{"compound": "gaseous In(SiHClF)F2", "method": "ωB97X-D3(BJ)", "electric dipole magnitude [D]": 3.82}
{"compound": "HfZrO₄", "space_group": "Pc, No. 7", "system": "aluminum incorporated on the zirconium sublattice complexed with nitrogen incorporated on the oxygen sublattice, polar orthorhombic phase, Hf and Zr in alternate (001) planes, charge +3, spin 1/2, on the O site with 1 Hf and 2 Zr at a mean 2.11 Å, about C1 symmetry, nucleus: Al with 4 O at 1.79 to 1.90 Å, 1 N at 1.94 Å, 1 Hf at 2.92 Å and 1 Zr at 2.92 Å, part of the defect, 1.94 Å from the atom with the most spin", "method": "DD-PBE0 on HSE06 geometries", "remark": "the isotropic part lacks core polarization", "²⁷Al isotropic hyperfine coupling constant [MHz]": 32.7, "axial part b of the aluminum-27 hyperfine interaction (A∥ = A_iso + 2b) [MHz]": 5.25}
{"compound": "gas-phase acac/silyl exchange Rh(acac)(cod) + SiH₂Cl₂ → Rh(SiHCl₂)(cod) + Hacac", "system": "Hacac: acetylacetone (enol), acac: acetylacetonate, cod: 1,5-cyclooctadiene", "method": "ωB97M-V//ωB97X-D3(BJ)", "remark": "not checked against measurements", "enthalpy change at 298 K from the separated reactants to the singlet activated complex of step 2 of 2 [kJ mol⁻¹]": 69.4}
{"compound": "fluorinated (1̄11)-oriented slab of monoclinic ZrO₂ with 18.0 × 10¹⁴ fluorine atoms per cm²", "system": "ligand transfer F* + SnCl4 → Cl* + SnFCl3, which hands Cl to a top Zr atom (originally bonded to 5 F and 3 O), simulation cell with a 1.33 nm² cross-section parallel to the surface", "method": "ωB97M-V//r²SCAN+rVV10", "remark": "not checked against measurements; the starting site has a lower form; the surface is metastable, as it has a lower form", "binding energy of the reactant on the surface before reaction (negative if bound) [eV]": -0.59, "E(adsorbed products) − E(separated reactants) [eV]": -0.05}
{"compound": "HfSiO4", "space_group": "I41/amd", "system": "Ti on Hf's site next to a vacancy of Si, charge -1, spin 1/2, about C2v symmetry, nucleus: Hf with 8 O at 2.12 to 2.18 Å, 2.14 Å from the atom with the most spin", "method": "PBEsol on HSE06 geometries", "spin density integrated over the atom's Voronoi cell [electrons]": -0.014}
{"compound": "aqueous oxidation of the Si-H bond of Si-H at a corner of a ten-atom cage cut from silicon and capped with H, as on a (111) face (a cluster model of silicon) by H2O2 with HF", "system": "microsolvated by 3 additional waters, 1 M etchant with its components preassociated, oxidation in a single step", "method": "ωB97M-V/SMD//B3LYP-D4", "remark": "this method missed its lab check", "electronic energy of the reactant complex relative to the isolated reactants [kJ mol⁻¹]": -24.9, "electronic energy of the transition state relative to the separated reactants (Si-O forms, H-O forms, Si-H breaks, O-O breaks and 4 H transfers) [kJ/mol]": 96.3, "electronic energy ΔE of the product complex referenced to the free reactants [kJ mol⁻¹]": -440.3}
{"compound": "MFM capacitor at V = 0 (film: Pca21 ZrO₂ (001), both electrodes: Mo (110))", "system": "d = 8 cation planes, bcc Mo electrodes pseudomorphically strained to the film, abrupt single-domain model, fluorite-referenced polarization (cubic reference), per top-interface outermost cation −1/2 O, +1/2 N, polarization facing the top interface", "method": "HSE06 band edges on the r²SCAN+rVV10 line-up", "remark": "this method missed its lab check", "electron injection barrier at the electrode from which the polarization points away [eV]": 1.75, "Schottky barrier for electrons ΦBn (P toward the contact) [eV]": 1.02, "depth of the valence-band maximum below the electrode Fermi level (P away from the interface) [eV]": 3.83, "p-type Schottky barrier with polarisation pointing towards the interface [eV]": 4.56}
{"compound": "Mo", "space_group": "Im-3m", "system": "large monolayer island on the (110) surface, unreconstructed, Wulff shape at 0 K from the step along [1-10], the step along [1-11] and the step along [001]", "method": "DFT-PBEsol", "remark": "the same calculation in r2SCAN+rVV10 missed its lab check", "island aspect ratio (maximum width/minimum width)": 1.32, "fraction of the island perimeter made up of steps along [11̄0] [%]": 9, "fraction of the island perimeter made up of steps along [11̄1] [%]": 73, "fraction of the island perimeter made up of steps along [001] [%]": 17}
{"compound": "surface-hydroxylated α-Al₂O₃(0001) with bridge-bonded OH at an areal density of 15.3 nm⁻²", "system": "band of the symmetric Si-C stretch of CH3 bonded to Si (one mode per cell) at the reacting site before the step O-SiMe3* + AlMe3 → O-AlMe2* + SiMe4 (earlier: SiMe3(NMe2) binds at O-H and loses NMe2 as HNMe2), cell covering 1.4 square nanometres", "method": "rev-vdW-DF2", "remark": "such values missed their lab check in r2SCAN+rVV10", "ν̃_harm [cm⁻¹]": 618}
{"compound": "parallel bilayer of CdI2-type PbCl2 midway between AbC AbC and AbC BcA stacking", "system": "stacking sequence read from the bottom up, capital letters denote anions", "method": "rev-vdW-DF2", "remark": "not checked against measurements", "total energy relative to the AbC AbC-stacked bilayer [meV per unit cell]": 18.02, "van der Waals gap (distance between facing atomic planes) [Å]": 2.912}
{"compound": "reaction IrCp(CO)2* → Ir(CO)2* + (Cp)* on Ir(211) precovered with 7.7 CO per nm²", "system": "1.82 nm² of surface per periodic cell", "method": "harmonic transition-state theory on optB88-vdW//rev-vdW-DF2", "remark": "the same calculation in rev-vdW-DF2 missed its lab check on clean surfaces' barriers; an adsorbate's ring lies on the surface, and has nearly left its metal; an adsorbed state may be short-lived; the saddle has no imaginary mode on a rigid slab; may be too fast, as any rise to the separated fragments isn't counted", "log10 of the forward rate constant in s⁻¹ at 200 °C": 12.2, "log10 of the forward rate constant in s⁻¹ at 300 °C": 12.3, "log10 of the forward rate constant in s⁻¹ at 400 °C": 12.4}
{"compound": "CdTe", "space_group": "F4̄3m, No. 216", "system": "(001)[100] shear loading, all other σij = 0", "method": "DFT-PBEsol", "remark": "the same calculation in r2SCAN missed its lab check", "τ_ideal (true shear stress, first peak) [GPa]": 4.82}